The (10-10) surface of Hf6ZnSn2 in P-62m (13.2 Å film) was studied in HISS, where its E$_{vac}$ − E$_{F}$ equals 4.05 eV.